| formula | space group | case | measured | theory | remark | computed band gap [eV] |
|---|---|---|---|---|---|---|
| Pt5CuSi | P4/mmm | - | - | r²SCAN | - | 0.00 |
| Y2TaNbN4O2 | Pm, monoclinic | - | - | B3LYP | - | 3.80 |
| Eu2Zn2SiGe | P-6m2 | - | - | mBEEF | - | 0.00 |
| CoIn2 | Fddd, orthorhombic | [001] axis strained uniaxially by +1.5% | - | HSE06 | - | 0.00 |
| TiSiO4 | F-43m | - | - | GW (G₀W₀@HSE06) | - | 7.87 |
| AlB2-type TiB2 | - | [1-100]–[11-20] shear strain: +2.25% | unstrained TiB2 (P6/mmm): band gap 0 eV (a metal, no gap) | PBEsol | - | 0.00 |
| VNbFe4 | F-43m | - | - | SCAN | - | 0.00 |
| CsLi2Br3 | P-4m2 | - | - | PBEsol | - | 4.57 |
| PdPt4Ni3 | I4/mmm | - | - | PBEsol | - | 0.00 |
| C24H15F6O8BiS8 | P-1 | - | - | r²SCAN+D3(BJ) | - | 0.43 |
| C4H21NO6 | P2_1/m, monoclinic | under 2 GPa | - | optB88-vdW | - | 4.82 |
| HgB2GeO6 | R-3, rhombohedral | -1.5% equibiaxial strain in (11-20) | - | HSE06 | - | 3.99 |
| CO2 | Pnma, orthorhombic | - | - | mBEEF | - | 7.17 |
| Hf2Ti2Ge3 | C2/m | - | - | WC | - | 0.00 |
| ordered Mg0.875Zn0.125O | R-3m, rhombohedral | - | - | HSE06 | - | 5.42 |
| ScI3 | P63/m | started as P63 | - | DSH | - | 3.94 |
| Bi2GaSbTe6 | Pm | - | - | HSE06 | doubtful | 0.26 |
| SrMg5P4 | P-3m1 | +0.75% shear strain between [11-20] and [0001] | - | HSE03 | - | 1.70 |
| PdNiSi | P4/nmm, tetragonal | - | - | optB88-vdW | - | 0.00 |
| CuS2O7 | P-1, triclinic | under 9 GPa | - | HSE06 | - | 3.93 |
| IrSeBr | Pmmn, orthorhombic | under 3 GPa | - | HSE06+D3(BJ) | - | 0.66 |
| KrF2 | P42/mnm | at 4 GPa | - | PBEsol+D3(BJ) | - | 2.35 |
| Ta2Ti2Cu3 | P3m1 | - | - | HSE06 | - | 0.00 |
| MgSnSe2 | P4/nmm, tetragonal | - | - | N12-SX | - | 0.56 |